We ran rev-vdW-DF2 on HCO adsorbed on the Ru(0001) surface (remark: some starts fell apart, so it may be short-lived) and found that its minimum adsorbate–surface C–Ru distance is 2.01 Å, its minimum adsorbate–surface O–Ru distance is 2.13 Å, its C-H bond length of the adsorbed species is 1.10 Å and its C-O bond length of the adsorbed species is 1.33 Å.